DFT results

According to LAK with a full core hole on r²SCAN geometries, an O atom (neighbours Zn at 2.04 Å (which has 4 O), In at 2.08 Å (5 O), In at 2.14 Å (5 O), In at 2.16 Å (6 O)) in amorphous InGaZnO4 of low density (5.24 g/cm³) (defect-free, quenched sample 4, 1 eV broadening, energy scale calibrated to ZnO's measured peak) (remark: such values missed their lab check; a learned potential made the glass) has an O K-edge absorption onset at a cross section of 0.25 Mb of 531.68 eV, an E_centroid (O K-edge XAS, 528–548 eV) of 538.53 eV, a position of the 1st of 2 absorption peaks at the O K edge of 533.6 eV and an O K-edge NEXAFS peak energy (2nd peak out of 2) of 539.4 eV.